DFT results

Crystal & System & Functional & Remark & Built-in voltage V_bi (top minus bottom electron barrier, D = 0) [V] \\
\hline
(001)-oriented polar orthorhombic Hf0.5Zr0.5O2 (space group Pca2_1) between short-circuited (110)-oriented molybdenum electrodes & thickness: 8 cation planes, alloy: ordered, electrodes: bcc Mo strained to the film, model: abrupt, single-domain, P reference: cubic fluorite, top interface: 1/2 added F per outermost cation & PBEsol on r²SCAN+rVV10 geometries & not checked against measurements; such voltages were far off in lab checks, mostly with the wrong sign & -0.01 \\